Within DFT-r2SCAN, interstitial F at the (101) twin boundary in MnP-type NiSi (most stable site, one solute atom per 1.01 nm²) is found to have a nearest Ni neighbour distance from the F solute of 2.32 Å.